DFT results

With DFT-r2SCAN, we obtain for anatase-type TaNO (biaxial ε_∥ = -1.5%, (001) plane) a ΔE vs. the undeformed cell of 6.826 meV per atom and a mean in-plane normal stress in the tension-positive convention of -5.450 GPa.
Calculations on Mg2HgZn2Se5 in I-4m2 (2 GPa) with DFT-r2SCAN yield a volume strain ε_V of -3.298 %.
With DFT-r2SCAN, we obtain for CoPt8 in I4/mmm (at 5 GPa) a lowest zone-center optical phonon frequency (negative if imaginary) of 96.84 cm^-1.
In experiments on unstrained MnTe (NiAs type, P63/mmc), the ordered moment is 5 μB (for Mn). Calculations on manganese telluride in Cmc2_1 (+2.4% biaxial strain parallel to (100), zero out-of-plane strain) with DFT-HSE06 yield a highest zone-center phonon frequency of the computed cell of 177.2 cm^-1, a maximum spin magnetic moment on a single atom of 4.659 Bohr magnetons, a ΔE vs. the undeformed cell of 9.678 meV per atom and a mean in-plane normal stress in the tension-positive convention of 1.904 GPa.
With HISS+SOC, we obtain for ScPtAl in P-62m (on the lattice of ScPtGa) a calculated bandgap of 0.00 eV.
Calculations on strontium peroxide in Cmcm (+2% biaxial strain parallel to (001), zero out-of-plane strain) with DFT-HSE06 yield a calculated smallest direct gap of 4.656 eV.
With MACE-MPA-0 (machine-learned potential), we obtain for Sc4PdNi2Cu in R-3m (biaxial ε_∥ = +1%, (10-10) plane) a lowest zone-center optical phonon frequency (negative if imaginary) of 68.56 cm^-1.
Calculations on Rb2CaMgSb2 in P-4m2 with PET-OMAD-S (machine-learned potential) (remark: without LO-TO splitting) yield a highest optical phonon frequency at Γ of 215 cm^-1.